Simulation summary

1. Ag₂SiTe₃ (Cc), Br at the Te position (site 1 of 3), 1 in every 18 substituted: PBEsol cell parameter a 7.465 Å, length of lattice vector b 13.29 Å, cell length c 7.515 Å, average nearest-neighbor distance at the 4-coordinate dopant site 3.120 Å, lattice volume change on a per-atom basis 1.447 %